compound & functional & remark & result \\
\hline
P-3m1 SrMg2As2(10-11) on Pnma BeAl2O4(100) & r²SCAN+rVV10 & - & work of separation per unit area 1.74 J m⁻²; shortest interatomic distance across the interface 1.96 angstrom; interface dipole Δ -0.167 eV \\
Bi$_{3}$Se$_{4}$(0001) grown on TlSbTe$_{2}$(0001) & r²SCAN+rVV10 & this method failed a lab check: work of separation & work of separation per unit area 0.349 J m⁻² \\